{"formula": "Ge-doped InGaZnO4 (R3m, 25% of Ga sites substituted, 3.1×10²¹ cm⁻³)", "case": "crystal with separate Ga and Zn layers, neutral dopants in a periodic supercell, undoped r2SCAN lattice parameters, without SOC", "xc": "r2SCAN meta-GGA", "remark": "the same calculation in HSE06 missed its lab check", "calculated change in the band gap on doping (between the host-like band edges) [eV]": -0.178}
{"formula": "cubic SiC (3C, F-43m) doped with 7.6×10²⁰ cm⁻³ P (1.56% of the Si sites)", "case": "periodically doped with neutral impurities, r2SCAN cell parameters from before doping, excluding SOC", "xc": "TASK on r2SCAN geometries", "remark": "the same calculation in HSE06 missed its lab check", "calculated change in the band gap on doping (between the host-like band edges) [eV]": -0.031}
{"formula": "heavily arsenic-doped 3C-SiC (F-43m, doping concentration 1.5×10²¹ cm⁻³, 3.12% Si-site substitution)", "case": "periodically doped with neutral impurities, r2SCAN cell parameters from before doping, excluding SOC", "xc": "LAK on r2SCAN geometries", "remark": "the same calculation in HSE06 missed its lab check", "calculated change in the band gap on doping (between the host-like band edges) [eV]": -0.039}
{"formula": "InGaZnO4 (R3m) with Zr on 4% of the Ga sites (4.9×10²⁰ cm⁻³)", "case": "crystal with Ga and Zn in separate layers, periodic array of neutral dopants, at the undoped r2SCAN lattice, no spin-orbit coupling", "xc": "TASK on r2SCAN geometries", "remark": "the same calculation in HSE06 missed its lab check", "calculated change in the band gap on doping (between the host-like band edges) [eV]": 0.025}
{"formula": "F-43m GaAs containing 6.9×10²⁰ cm⁻³ of S_As defects (3.12% of As sites)", "case": "periodically doped with neutral impurities, r2SCAN cell parameters from before doping, excluding SOC", "xc": "HSE06 on r2SCAN geometries", "remark": "this method missed its lab check", "calculated change in the band gap on doping (between the host-like band edges) [eV]": -0.107}
{"formula": "ZnO (P63mc) with Ca on 6.25% of the Zn sites (2.6×10²¹ cm⁻³)", "case": "periodic array of neutral dopants, at the undoped r2SCAN lattice, no spin-orbit coupling", "xc": "r2SCAN meta-GGA", "remark": "the same calculation in HSE06 missed its lab check", "calculated change in the band gap on doping (between the host-like band edges) [eV]": 0.169}
{"formula": "chlorine-doped β-Ga2O3 (C2/m) at a doping level of 6.3×10²⁰ cm⁻³ (1.11% of the oxygen sites)", "case": "periodic array of neutral dopants, site beside 3 Ga (1 of them tetrahedral), at the undoped r2SCAN lattice, no spin-orbit coupling", "xc": "r2SCAN meta-GGA", "remark": "the same calculation in HSE06 missed its lab check", "calculated change in the band gap on doping (between the host-like band edges) [eV]": 0.000}
{"formula": "heavily boron-doped 3C-SiC (F-43m, doping concentration 1.5×10²¹ cm⁻³, 3.12% Si-site substitution)", "case": "periodically doped with neutral impurities, r2SCAN cell parameters from before doping, excluding SOC", "xc": "LAK on r2SCAN geometries", "remark": "the same calculation in HSE06 missed its lab check", "calculated change in the band gap on doping (between the host-like band edges) [eV]": -0.021}
{"formula": "InGaZnO4 (R3m) with Mg on 6.25% of the Zn sites (7.7×10²⁰ cm⁻³)", "case": "crystal with Ga and Zn in separate layers, periodic array of neutral dopants, at the undoped r2SCAN lattice, no spin-orbit coupling", "xc": "LAK on r2SCAN geometries", "remark": "the same calculation in HSE06 missed its lab check", "calculated change in the band gap on doping (between the host-like band edges) [eV]": 0.056}
{"formula": "cubic In2O3 (Ia-3) doped with 1.9×10²¹ cm⁻³ Hf (6.25% of the In sites)", "case": "periodic supercell, dopant charge state q = 0, site next to 6 O, undoped r2SCAN cell parameters, site point group 2, SOC not included", "xc": "r2SCAN meta-GGA", "remark": "the same calculation in HSE06 missed its lab check; another form is close in energy, and other methods may prefer it", "calculated change in the band gap on doping (between the host-like band edges) [eV]": 0.174}
{"formula": "InGaZnO4 (R3m) with H on 1.56% of the O sites (7.7×10²⁰ cm⁻³)", "case": "crystal with Ga and Zn in separate layers, periodic array of neutral dopants, site beside 1 Ga and 3 Zn, at the undoped r2SCAN lattice, no spin-orbit coupling", "xc": "r2SCAN meta-GGA", "remark": "the same calculation in HSE06 missed its lab check", "calculated change in the band gap on doping (between the host-like band edges) [eV]": 0.156}
{"formula": "F-43m SiGe containing 7.3×10²⁰ cm⁻³ of Ga_Ge defects (3.12% of Ge sites)", "case": "chemically ordered alloy, periodic neutral impurities, r2SCAN lattice of the undoped host, spin-orbit coupling neglected", "xc": "TASK on r2SCAN geometries", "remark": "the same calculation in HSE06 missed its lab check", "calculated change in the band gap on doping (between the host-like band edges) [eV]": -0.055}
{"formula": "C-doped Si3Ge (P-4m2, 3.12% of Ge sites substituted, 3.8×10²⁰ cm⁻³)", "case": "chemically ordered alloy, periodic neutral impurities, r2SCAN lattice of the undoped host, spin-orbit coupling neglected", "xc": "r2SCAN meta-GGA", "remark": "the same calculation in HSE06 missed its lab check", "calculated change in the band gap on doping (between the host-like band edges) [eV]": -0.012}
{"formula": "Lu-doped InGaZnO4 (R3m, 25% of Ga sites substituted, 3.1×10²¹ cm⁻³)", "case": "crystal with separate Ga and Zn layers, neutral dopants in a periodic supercell, undoped r2SCAN lattice parameters, without SOC", "xc": "r2SCAN meta-GGA", "remark": "the same calculation in HSE06 missed its lab check", "calculated change in the band gap on doping (between the host-like band edges) [eV]": 0.173}
{"formula": "3C-SiC (F-43m) with Ge on 0.926% of the Si sites (4.5×10²⁰ cm⁻³)", "case": "periodic array of neutral dopants, at the undoped r2SCAN lattice, no spin-orbit coupling", "xc": "r2SCAN meta-GGA", "remark": "the same calculation in HSE06 missed its lab check", "calculated change in the band gap on doping (between the host-like band edges) [eV]": 0.003}
{"formula": "B-doped Si3Ge (P-4m2, 1.56% of Ge sites substituted, 1.9×10²⁰ cm⁻³)", "case": "chemically ordered alloy, periodic neutral impurities, r2SCAN lattice of the undoped host, spin-orbit coupling neglected", "xc": "TASK on r2SCAN geometries", "remark": "the same calculation in HSE06 missed its lab check", "calculated change in the band gap on doping (between the host-like band edges) [eV]": -0.001}